DFT results

| crystal | symmetry | case | theory | remark | result |
|---|---|---|---|---|---|
| RhSi (rhodium monosilicide) | Pnma, orthorhombic | Br bound to the Si vacancy, Br next to 6 Rh and 4 Si | r2SCAN | - | smallest ħω of the three localized Br modes in a rigid host lattice 21 meV; Br vibrational energy ħω (middle of three modes, frozen host lattice) 22 meV; energy of the highest of the three local vibrational modes of Br in a frozen host lattice 25 meV |
| amorphous In-Ga-Zn oxide (In:Ga:Zn = 3:1:1) | - | H on metal at an O vacancy holding two H (charge +2) | LAK on r2SCAN geometries | such values missed their lab check, which had only other elements; a learned potential made the glass; some sites include a lasting rearrangement of the glass | avg. absolute ²H QCC (C_Q, 8 sites) 0.055 MHz; smallest absolute ²H quadrupole coupling constant C_Q among 8 sites 0.031 MHz; max. absolute ²H QCC (C_Q, 8 sites) 0.075 MHz; standard deviation (1σ) of the magnitude of the ²H quadrupolar coupling constant C_Q over 8 sites 0.016 MHz |
| aqueous-phase Sc–O bond breaking by the OH⁻ anion in scandium silicate modeled by the Sc(OH)2(H2O)-OSi(OH)3 cluster | - | 3 further explicit waters, etchant at 1 mol/L, hydrolysis | B3LYP-D4/C-PCM | this method missed its lab check; the metal has fewer neighbors than in many solids, so may react far more easily than its film; the metal may hold too few waters; ωB97M-V's barriers on metals are below measured ones; forms with a further bridge, which can be much lower, were left out | free energy rise between the two structures that determine the ωB97M-V barrier (25 °C) 38.4 kJ mol⁻¹ |
| the gas-phase ligand exchange RhCl3 + GeH4 → RhHCl2 + GeH3Cl | - | - | r2SCAN-D4//ωB97X-D3(BJ) | not checked against measurements; a ground state's spin is unsure; a lower saddle may exist | ΔHTS (298 K, singlet, step 1 of 2, vs. separated reactants) -50.9 kJ mol⁻¹ |